When gaseous IrO⁺ (quintet, cation of: iridium monoxide) is calculated with ωB97M-V//ωB97X-D3(BJ) (remark: the triplet is spin-contaminated, so the true gap may differ much), the relative electronic energy of the triplet (quintet = 0) is 0.19 eV.
When gaseous CoS⁻ (quintet, anion of: cobalt monosulfide) is calculated with ωB97M-V//ωB97X-D3(BJ) (remark: the triplet is spin-contaminated, so the true gap may differ much; a ground state's spin is unsure), the relative electronic energy of the triplet (quintet = 0) is -0.01 eV.